Computed values

Q: What does r2SCAN with HSE06 band edges give for interstitial Mg in MgGaF5 (C2221) (in the growth that favours it most) (remark: further charges may be stable)?
A: The defect formation energy at mid-gap is -1.33 eV.

Q: What does r2SCAN+rVV10 give for a random alloy of In0.378Al0.622Sb (F-43m)?
A: The ΔE_mix is 6.1 meV per atom, the regular-solution interaction parameter is 0.052 eV per shared site, the D_calc is 4.86 g/cm^3 and the V/V_Vegard − 1 is -0.3 %.

Task: estimate the r2SCAN+rVV10 result for the (11-20) surface of Ba3Sr3As2P4 (P-62m) (ending in half a plane of Sr over 2 Sr, from the bulk band edges).
Answer: VBM depth below vacuum 2.4 eV

Task: estimate the r²SCAN result for Co3In2S2 (R-3m).
Answer: magnetic moment per atom 0.0 μB per atom